{"formula": "zinc-blende gallium phosphide", "case": "point defect Re_Ga, most favourable atomic arrangement for each defect charge", "xc": "DFT-r2SCAN", "remark": "not checked against measurements", "isotropic principal value of the elastic dipole (positive if it expands the crystal) (charge +1, Fermi level at the valence band top) [eV]": 0.5}
{"formula": "B1 tantalum carbide", "case": "point defect P_Ta", "xc": "DFT-PBEsol", "remark": "not checked against measurements", "isotropic principal value of the elastic dipole (positive if it expands the crystal) [eV]": -6.9}